| Crystal | Method | Remark | Result |
|---|---|---|---|
| gas-phase reaction [Mg(OEt)2]2 → 2 Mg(OEt)2 | a collision-limit estimate on CCSD(T)//PBE0-D3(BJ) | not checked against measurements | log10 of an upper bound on the high-pressure rate constant in s⁻¹ at 200 °C -11.9; log10 of an upper bound on the high-pressure rate constant in s⁻¹ at 300 °C -6.4; log10 of an upper bound on the high-pressure rate constant in s⁻¹ at 400 °C -2.5 |
| gaseous styrene | binary-encounter-Bethe (BEB) theory on Hartree-Fock orbitals with an ωB97M-V threshold | not checked against measurements | 70 eV total electron ionisation (EI) cross-section 17.1 Å²; 100 eV total electron ionisation (EI) cross-section 16.6 Å²; 200 eV total electron ionisation (EI) cross-section 13.1 Å²; 500 eV total electron ionisation (EI) cross-section 7.69 Å²; 1000 eV total electron ionisation (EI) cross-section 4.66 Å² |